Computed values

formula  space group  functional  cell volume per atom [Å^3/atom]
cubic ReTa3  Fm-3m  DFT (r2SCAN)  16.9